Computed values

Within ωB97X-D3(BJ), gaseous Sn(NEtMe) (name: (ethylmethylamido)tin) is found to have a distance between Sn and N of 2.012 Å.
gaseous Sn(NEtMe)2 (name: bis(ethylmethylamido)tin) was studied in ωB97X-D3(BJ), where its distance from the tin centre to a ligand nitrogen atom equals 2.031 Å and its θ(N–Sn–N) equals 99 °.
Within ωB97X-D3(BJ), gaseous Sn(NMe2) (name: (dimethylamido)tin) is found to have a distance between Sn and N of 2.012 Å.
Within ωB97X-D3(BJ), gaseous Sn(NH2)3 (name: triamidotin) is found to have a distance from the tin centre to a ligand nitrogen atom of 2.038 Å and a θ(N–Sn–N) of 103 °.